Pd3MoSi2 (#123) was studied in RPA@r²SCAN, where its E_form equals -0.14 eV atom⁻¹.
Within RPA@r²SCAN, ordered SnS0.5Se0.5 (#160) (remark: doubtful: it includes the strain energy of another functional's geometry) is found to have an E_form of -0.39 eV atom⁻¹.
Within PET-OMat-S (machine-learned potential), Ti2AlCN2 (I4mm) (at 8 GPa) is found to have an average volume per atom of 9.2 Å³ per atom.
Within PET-OMat-S (machine-learned potential), FeNb5 (#123) is found to have a wavenumber of the lowest-lying optical phonon at the Brillouin zone centre (negative if imaginary) of 54.65 cm⁻¹.
PdIrCa (#74) was studied in PBEsol+DMFT, where its largest local d moment surviving at long times in the paramagnet equals 0.021 Bohr magnetons, its largest instantaneous d-electron local moment equals 0.627 Bohr magnetons and its QP mass enhancement equals 1.011.
Within PBEsol, Fe2Te3O12 (#14) (remark: not the ground state; without LO-TO splitting) is found to have a highest phonon wavenumber at q = 0 (without LO–TO splitting) of 825 cm⁻¹.
Within PET-OMat-S+D3(BJ) (machine-learned potential), SnHf4S7Se3 (#156) (+2.4% uniaxial strain along [11-20], other dimensions held) is found to have an energy relative to the unstrained structure of 5.197 meV per atom and a tension-positive uniaxial stress of 2.998 GPa.
Within LDA, Au2NpGe2 (#139) (remark: not the ground state) is found to have a wavenumber of the lowest-lying optical phonon at the Brillouin zone centre (negative if imaginary) of 30.50 cm⁻¹.
KRbTe5 (#8) was studied in r2SCAN, where its bulk elastic modulus equals 16 GPa.
Hg2Zn2STe3 (Pmmm) was studied in PBEsol, where its E_form equals -0.10 eV atom⁻¹.
Within vdW-DF2, PtPdHf10 (#12) is found to have a calculated band gap of 0.00 eV.
YMn2SnSi (I4mm) (+1% uniaxial strain along [110]) was studied in PBEsol, where its average Poisson strain equals -0.238 %.